First-principles data

formula & symmetry & system & functional & remark & result \\
\hline
LaTi2BiO6 & Pmm2, orthorhombic & - & PBEsol & - & atomic volume 13.7 Å³ per atom \\
(10-10) hcp cobalt metal surface & P63/mmc, hexagonal & thickness t = 6.5 Å & PBE & - & density of states N(E) averaged over approximately E_F ± 0.2 eV 1.000 states/eV per atom; spin polarization ratio near the Fermi energy -71.72 %; largest atomic spin magnetic moment 1.805 Bohr magnetons \\
MgCd2SeTe2 & P3m1, trigonal & - & PET-MAD-S 1.6 (machine-learned potential) & - & lowest zone-centre optic mode frequency (negative when imaginary) 27.37 cm⁻¹ \\
Sr3CdIrO6 & R-3c, rhombohedral & - & r2SCAN & doubtful & density of states N(E) averaged over approximately E_F ± 0.4 eV 0.295 states/eV per atom; spin polarization ratio near the Fermi energy -71.06 % \\
Ga2Al3PAs4 & I-4m2, tetragonal & - & PBEsol & - & lowest zone-centre optic mode frequency (negative when imaginary) 60.01 cm⁻¹ \\
příbramite (copper antimony diselenide) & Pnma, orthorhombic & (010) facet, thickness t = 8.1 Å & PBE & - & average distance from each atom to its closest neighbor 2.437 angstrom; z_max − z_min of the slab's atomic positions 6.800 angstrom; shortest interatomic distance 2.373 angstrom \\
(100) NiCuAl surface & Imm2, orthorhombic & thickness t = 9.7 Å & PBE & - & computed E_gap 0.00 eV \\
SiS2-type beryllium dichloride & - & Se_{Cl}, Se doping level: 25% & PBE & - & M_tot per cell 1 Bohr magnetons; largest atomic spin magnetic moment 0.531 Bohr magnetons \\